Computed values

Calculations on substitutional N on the O site complexed with substitutional Ta on the Hf site in ferroelectric orthorhombic hafnium oxide (charge +1, spin 1/2, on the O site with 3 Hf at a mean 2.10 Å, about C1 symmetry, nucleus: Ta with 1 N at 2.00 Å and 6 O at 2.02 to 2.15 Å, part of the defect, 2.0 Å from the atom with the most spin) with PBEsol on HSE06 geometries (remark: transition-metal guests' couplings missed their lab check; the PAW potential made test molecules' isotropic parts too large; the electron may be partly the host's own; the isotropic part lacks core polarization) yield an A_iso(¹⁸¹Ta) of -69.5 MHz.

With transition-state theory on HSE06-D3(BJ)//r2SCAN+rVV10 with a ωB97M-V cluster correction, we obtain for the reaction O-SnCl3* + H2O → O-SnCl2(OH)* + HCl (co-reactant's ligand exchange; following O-H* + SnCl4 → O-SnCl3* + HCl; the grafted Sn is bonded to one O of the surface) on hydroxylated α-cristobalite SiO2(101) (single silanols, 4.9 OH/nm²) (simulation cell of area 1.63 nm²) (remark: r2SCAN+rVV10 missed its lab check on barriers; the products lie above the transition state) a log10 of the rate constant (s⁻¹) for reaction from the adsorbed state at 400 °C of 5.0.

With binary-encounter-Bethe (BEB) theory on Hartree-Fock orbitals with an ωB97M-V threshold, we obtain for gaseous Si(OH)(OtBu) (name: (tert-butoxo)(hydroxo)silicon) (remark: this method missed its lab check) a peak total electron-impact ionisation cross-section of 16.3 Å².

With r2SCAN+rVV10, we obtain for a neutral Se atom on P's site in clean (110) surface of GaP (surface supercell of 1.25 nm²) (remark: this method missed its lab check; may include the trapping of the dopant's carrier) a surface segregation energy referenced to layer 6, negative if favored of -1.08 eV, a segregation energy, 6th atomic layer → 2nd atomic layer (negative = favourable) of -0.36 eV, a ΔE_seg from layer 6 to layer 3, negative when the atom prefers layer 3 of -0.35 eV and a segregation energy from the sixth to the fourth atomic layer, negative if favourable of -0.24 eV.

Calculations on substitutional La on the Hf site complexed with substitutional Ta on the Hf site in HfZrO4 (HZO) (space group Pc, No. 7) (polar orthorhombic phase, Hf and Zr in alternate (001) planes, charge -1, spin 1/2, about C1 symmetry, nucleus: O with 1 Ta at 2.09 Å, 2 Zr at 2.13 to 2.26 Å and 1 Hf at 2.27 Å, 2.09 Å from the atom with the most spin) with r2SCAN on HSE06 geometries yield a CQ(¹⁷O) of -1.68 MHz and a site spin magnetisation (Voronoi-cell integration) of 0.023 electrons.

With r2SCAN on r2SCAN+rVV10 geometries, we obtain for a surface Ge atom (bonded to 3 Ge, and to Si of the adsorbate; 0.4 Å below the adsorbate-free surface's top heavy atom) beside the adsorbed product of the step SiH3(NiPr2) → SiH3* + NiPr2* on clean (100) surface of germanium with p(2×2) ordering of buckled dimers (adsorbate coverage of 0.78 per nm²) (remark: the product may have lower forms) an initial-state Bader charge of Ge (no core hole) of -0.17 e and a Bader charge on Ge in the core-hole state, including the charge of the hole of -0.66 e.

Calculations on gaseous COBr2 (name: carbonyl bromide) with binary-encounter-Bethe (BEB) theory on G0W0 levels//ωB97X-D3(BJ) (remark: this method missed its lab check) yield a peak total electron-impact ionisation cross-section of 11.0 Å².

With DFT-r2SCAN, we obtain for an O atom (bonded to 3 In and 1 Zn; 3.17 Å from the defect) at an O vacancy (charge 0; the missing O was bonded to 1 In and 2 Zn; nearest metals Zn at 1.2 Å, In at 1.8 Å, Zn at 2.5 Å, Zn at 3.3 Å and Zn at 3.3 Å) in amorphous indium gallium zinc oxide with an atomic ratio of In:Ga:Zn = 2:1:3 (remark: such values missed their lab check; a learned potential made the glass) an oxygen-17 quadrupolar coupling C_Q of -3.62 MHz and an EFG asymmetry parameter η of 0.47.

Calculations on polar orthorhombic ZrO2 (space group Pca2_1) with 6.25% of the cations replaced by Ba and 12.5% by Ta (stress-free, single Zr26Ta4Ba2O64 special quasirandom structure, collective polarization reversal through the nonpolar tetragonal intermediate) with r2SCAN+rVV10 yield an average displacement of the anions with respect to the cations of 0.593 Å and an average dynamical charge per anion along the switching path of -1.93 e.

Calculations on the etch step *Al + *OH + HCl(g) + H2O(g) → *Al-Cl + H2O(g) + H2O(g) (HCl turning OH into H2O, with H2O as the proton's relay) on hydroxylated α-Al2O3(1-102) with surface densities of 4.1 nm⁻² terminal OH and 4.1 nm⁻² bridging OH (in-plane cell area of 1.22 nm²) with r2SCAN+rVV10 (remark: the path is probably at a poor site) yield a calculated HOMO–LUMO gap of the thin slab after the step (including surface states, any gaseous product removed) of 4.94 eV.

Calculations on Si_W–V_S complex in free-standing monolayer 2H-WS2 with rev-vdW-DF2 (remark: not checked against measurements) yield a pair binding energy (neutral pair from neutral constituents, positive = bound) of 1.55 eV.

Calculations on Se migration by the vacancy mechanism in C (space group Fd-3m) (path: the lowest for long-range travel, on C's site, paired with a vacancy of C, charge 0) with DFT-r2SCAN (remark: depends on the cell's size; a rival form or path lies close; this method missed its lab check) yield a volume of migration, defined as +∂Em/∂p of 4.6 Å^3, a rate of change of the diffusion barrier with equibiaxial tensile strain in the (001) plane, lowest value over orientations of -442 meV/%, a strain derivative of the migration barrier for biaxial strain in the (001) plane (tensile positive), maximum over orientations of 69 meV/%, a smallest signed change in migration barrier per unit tensile strain over all orientations, uniaxial stress along [110] of -305 meV/% and a max. dE_m/dε over orientations (uniaxial stress ∥ [110], tensile ε > 0) of 277 meV/%.

Calculations on the reaction Ru(C6H6)(chd)* → Ru(chd)* + C6H6* on Al-terminated RuAl(100) precovered with 16.1 H per nm² (1.61 nm² cell, chd: 1,3-cyclohexadiene) with harmonic transition-state theory on r2SCAN+rVV10//rev-vdW-DF2 (remark: the same calculation in rev-vdW-DF2 missed its lab check on clean surfaces' barriers; DFT didn't follow the whole path; may be too fast, as any rise to the separated fragments isn't counted) yield a log10 of the forward rate coefficient in s⁻¹ at 200 °C of 0.2, a log10 of the forward rate coefficient in s⁻¹ at 300 °C of 2.5 and a log10 of the forward rate coefficient in s⁻¹ at 400 °C of 4.1.

Calculations on the surface reaction SiH2I2_ad → SiH2I_ad + I_ad on Si-terminated NbSi2(10-12) in the presence of 16.9 coadsorbed Nb per nm² (A = 1.53 nm²) with r2SCAN+rVV10//rev-vdW-DF2 (remark: the same calculation in rev-vdW-DF2 missed its lab check on clean surfaces' barriers; the layer has a lower arrangement that the search missed; the surface itself rearranges; the layer rearranges into a lower form than its reference; the layer is metastable; no saddle, as the path falls straight to the products; a reactant or product has no intact minimum; further bonds break past the saddle) yield an apparent activation energy along the proposed path, relative to the reactant in the gas phase of -1.31 eV.

With DFT-r2SCAN, we obtain for a Zn atom (with a share of the trapped electrons; neighbours O at 1.98, 2.04 and 2.13 Å; nearest metal Ga at 2.56 Å; 1.64 Å from the defect) at an O vacancy with one H 2.1 Å away (charge -1; as H on metal; the missing O was bonded to 1 Ga and 2 Zn; the metals nearest to the vacant site are Ga at 1.5 Å, Zn at 1.6 Å, Zn at 1.9 Å, Ga at 3.3 Å and Zn at 3.4 Å) in amorphous indium gallium zinc oxide with an atomic ratio of In:Ga:Zn = 1:1:4 (remark: a learned potential made the glass; it may ionize in a larger cell; metals trap two of the electrons, and in HSE06 such forms are almost never as stable as charge +1) a sphere-projected s population difference for the same atom (defective minus defect-free) of 0.05.

Calculations on isomerization of cyclic CCCHCHCH(ads) to CHCHCHCC(ads) over Hf/N-terminated HfN (100) with harmonic transition-state theory on RPBE//rev-vdW-DF2 (remark: the saddle has no imaginary mode on a rigid slab; the barrier may be too low, as DFT didn't follow the whole path) yield a log10 of the forward rate coefficient in s⁻¹ at 200 °C of 0.1, a log10 of the forward rate coefficient in s⁻¹ at 300 °C of 2.4, a log10 of the forward rate coefficient in s⁻¹ at 400 °C of 4.1 and a log10 of the reverse rate constant in s⁻¹ at 300 °C of 4.6.

Calculations on OH⁻ attack on a SiF3-Ge(GeH3)3 cluster representing SiGe with Si–Ge bond rupture in aqueous medium (3 additional explicit H₂O, etchant at 1 mol L⁻¹, associative reaction path) with r2SCAN-D4/SMD//B3LYP-D4 (remark: this method missed its lab check; the change with temperature is unreliable; rough, as its top isn't a saddle; ωB97M-V's barriers for Ge and SiGe are far above those from measured etch rates) yield a log10 of the reaction rate per bond in 1/s from the Eyring equation at 80 °C with 1 M etchant of 6.0.

Calculations on an ordered monolayer of the carboxylic acid C13H23F3O2 (R-COOH → RCOO* + H*, R = 12,12,12-trifluorododecyl, H* on a surface anion) on bare (-111)-oriented monoclinic ZrO2 surface (2.25 molecules per square nanometre, with 1 in the computational cell) with r2SCAN+rVV10 on rev-vdW-DF2 geometries (remark: this kind of calculation missed its lab check; such changes were mostly too negative) yield a change in work function after coating, taken as the vacuum-level step with band bending neglected of -0.87 eV.

Calculations on Al on Ga's site next to Be on Ga's site in beta-Ga2O3 (space group C2/m) (charge 0, spin 1/2, on the Ga site with 4 O at a mean 1.84 Å and the Ga site with 6 O at a mean 2.00 Å, about C1 symmetry, nucleus: Al with 6 O at 1.88 to 2.00 Å, part of the defect, 4.68 Å from the atom with the most spin) with PBEsol on HSE06 geometries (remark: the isotropic part lacks core polarization) yield an isotropic hyperfine parameter a for ²⁷Al of -0.40 MHz and a ²⁷Al anisotropic hyperfine constant b (A∥ = a + 2b) of 0.15 MHz.

With rev-vdW-DF2, we obtain for the reaction Ru(CH3)Cp(CO)2* → Ru(cyclo[CCHCHCHCH])(CH3)(CO)2* + H* on Ru(0001) precovered with 10.1 O per nm² (A = 1.59 nm²) (remark: this method missed its lab check on clean surfaces' barriers; any barrier to entering the layer is left out) a transition-state energy relative to the gas-phase reactant of 0.07 eV.

Calculations on the entrance-channel complex of the gas-phase Mo(OH)2F4 + H2O → Mo(OH)3F3 + HF protolysis (2S+1 = 1) with ωB97X-D3(BJ) yield a scissile Mo–F bond distance of 1.90 Å, a Mayer bond order of the Mo–F bond broken in the reaction of 0.77, a scissile H–O bond distance of 0.97 Å, a Mayer bond order of the H–O bond broken in the reaction of 0.96, a d(Mo–O) for the bond formed by the reaction of 3.70 Å and a Mo–O Mayer BO (bond made in the reaction) of 0.02.

Calculations on MoO(OH)Cl2_ads + H_ads → MoOCl2_ads + H2O_ads on mixed Mo/Si-terminated tetragonal MoSi2(110) with optB88-vdW//rev-vdW-DF2 (remark: this method puts whole depositions too far uphill) yield a ΔEr (each adsorbed species calculated separately) of 0.42 eV.

Calculations on V_O defect in the interface region of a-La2O3 on a-SiO2 (4-coordinated site (all La) in amorphous La2O3, 2.2 Å away from interface 2) with DFT-HSE06 (remark: one site in one model; this method missed its lab check) yield an A_iso(139La) of the atom with the highest spin population, q = +1 of 335.8 MHz.

With DFT-r2SCAN, we obtain for substitutionally Zr-doped Zn2SnO4 (P4122) (25% of Sn sites, 3.1×10²¹ cm⁻³) (neutral dopants arranged periodically, cell fixed to the undoped r2SCAN cell) (remark: not checked against measurements) a mean linear strain ε_lin if the fixed-cell constraint were released of 0.174 %, a Δc/c upon cell relaxation of 0.037 %, a stress-free strain perpendicular to c of 0.243 %, a (Δa/a)/N_dopant of 0.57 Å^3 and a calculated bandgap variation arising from impurity-induced lattice strain alone of -0.017 eV.

Calculations on gallium substituting for silicon near the interface of amorphous SiO2 on amorphous InGaZnO4 (4-coordinated site (all O) in amorphous SiO2, 1.8 Å away from interface 2) with TASK (remark: one site in one model; shallow levels aren't counted) yield a thermodynamically stable charge state for all Fermi levels in the gap of amorphous InGaZnO4 of -1 e.

With rev-vdW-DF2, we obtain for SiH4* → SiH3* + H* on TaSi2(10-12), Si-terminated, 7.9 CH3 nm⁻² precoverage (A = 1.53 nm²) (remark: this method missed its lab check on clean surfaces' barriers; the layer has a lower arrangement that the search missed; the surface itself rearranges; the layer rearranges into a higher form than its reference, and a lower one may exist) a coverage-induced shift of the transition-state energy from its clean-surface value, both relative to the gas phase of 0.16 eV.

Calculations on cleavage on the (110) plane of PbSe (space group Fm-3m) (cut between atomic planes 2.18 Å apart, with Pb and Se outermost on both sides) with DFT-r2SCAN (remark: on a k-mesh that may miss the band edges) yield a calculated Eg with the two halves rigidly pulled apart by 0.15 Å of 0.66 eV, a calculated Eg with the two halves rigidly pulled apart by 0.3 Å of 0.65 eV, a calculated Eg with the two halves rigidly pulled apart by 0.45 Å of 0.64 eV, a calculated Eg with the two halves rigidly pulled apart by 0.6 Å of 0.63 eV, a calculated Eg with the two halves rigidly pulled apart by 0.65 Å of 0.63 eV and a calculated Eg with the two halves rigidly pulled apart by 0.8 Å of 0.63 eV.

With rev-vdW-DF2, we obtain for CHC adsorbed on Al/Rh-terminated RhAl(110) precovered with 15.8 Al per nm² (1.01 nm² cell) (remark: this method missed its lab check on clean surfaces; the surface itself rearranges; an adsorbed state may be short-lived) a ΔEf [CH4(g)/H2(g) reference] of 3.43 eV and an E_ads − E_ads(clean surface), positive if weaker of 0.36 eV.

With r2SCAN+rVV10, we obtain for the reaction CH3* + H* → CH4(g) (recombinative desorption) at an adatom and the nearest rest atom (N-CH3 and In-H) on otherwise H-passivated InN(0001) slab with the 2×2 N-adatom structure (surface supercell of 1.30 nm²) a ΔE_ZPE of activation of -0.11 eV.

With ωB97M-V//r2SCAN+rVV10, we obtain for the etch step COF2(g) → COF (on 1 O and 1 Ti) + F (on 1 Ti) (COF2 breaking its C-F bond) on bare anatase TiO2(001) (1.28 nm² cell) (remark: not checked against measurements; the adsorbed state is a chemically bound adduct; the path starts from an adduct; the surface is metastable, as it has a lower form) an E_ads of the reactant prior to reaction (more negative = stronger binding) of -2.48 eV.

With RPBE//r2SCAN+rVV10, we obtain for the reaction N-TiCl3* + NH2 → N-TiCl2(NH2)* + Cl (ligand's substitution by a radical; following N-H* + TiCl4 → N-TiCl3* + HCl; the grafted Ti is bonded to one N and two NH of the surface) on NH-terminated TiN(111) with NH at every N site of the next layer (surface supercell of 0.93 nm²) (remark: not checked against measurements) an energy of reaction between isolated reactants and isolated products of 0.64 eV.

Calculations on substitutional Mg on the Ga site complexed with substitutional S on the As site in zinc blende gallium arsenide (space group F-43m, No. 216) (lowest-energy structure taken separately for each charge) with DFT-HSE06 yield a lowest principal value of the force dipole tensor at defect charge q = 0 (positive when it dilates the crystal) of 0.8 eV, an intermediate eigenvalue of the elastic dipole tensor in charge state 0 (positive for lattice expansion) of 1.1 eV and a maximum eigenvalue of the elastic dipole tensor Pij for q = 0 (positive = expansive) of 1.1 eV.